With BEEF-vdW, we obtain for the (100) facet of cobalt phosphoselenide (P2_1/c, #14) (film thickness 11.1 Å) (remark: doubtful: it includes the strain energy of another functional's geometry) a surface energy σ of 0.6 J/m^2. Calculations on the (110) facet of Sc4PtIn3 (P4/mmm, #123) (film thickness 4.6 Å) with AM05 (remark: doubtful: it includes the strain energy of another functional's geometry) yield a surface energy σ of 1.2 J/m^2. Calculations on the (100) facet of ordered Mg0.5Hg0.5Te (Pmn2_1, #31) (film thickness 11.5 Å) with GGA-PBEsol yield a surface energy σ of 0.3 J/m^2. With WC, we obtain for the (11-20) facet of SrCu2Se2 (P-3m1, #164) (film thickness 6.2 Å) (remark: doubtful: it includes the strain energy of another functional's geometry) a surface energy σ of 0.4 J/m^2. Calculations on the (101) surface of Hf5Te4 (I4/m) (14.1 Å film) with MACE-MPA-0 (machine-learned potential) yield a surface energy σ of 1.1 J/m^2. Calculations on the (100) facet of Y4AsTe3 (I4/mmm, #139) (film thickness 15.0 Å) with PET-OMat-S (machine-learned potential) yield a surface energy σ of 0.3 J/m^2. Calculations on the (11-20) facet of ZnWN2 (P6_3/mmc, #194) (film thickness 5.8 Å) with DFT-LDA (remark: doubtful: it includes the strain energy of another functional's geometry) yield a surface energy σ of 3.3 J/m^2. Calculations on the (101) facet of CsCo2S2 (I4/mmm, #139) (film thickness 7.1 Å) with GGA-PBEsol yield a surface energy σ of 0.5 J/m^2. Calculations on the (001) facet of MoSi2-type OsAl2 (film thickness 8.3 Å) with DFT-LDA (remark: doubtful: it includes the strain energy of another functional's geometry) yield a surface energy σ of 2.2 J/m^2. Calculations on the (11-20) facet of CoCu2Al (R3m, #160) (film thickness 7.8 Å) with vdW-DF2 (remark: doubtful: it includes the strain energy of another functional's geometry) yield a surface energy σ of 1.0 J/m^2. With r²SCAN, we obtain for the (110) facet of W2Mo13 (P-1, #2) (film thickness 8.4 Å) (remark: doubtful: a label or description may not fit the structure that was computed) a surface energy σ of 3.5 J/m^2. Calculations on the (001) facet of vanadium monoxide (P4/nmm, #129) (film thickness 4.5 Å) with LDA+SOC (remark: doubtful: it includes the strain energy of another functional's geometry) yield a surface energy σ of 2.2 J/m^2.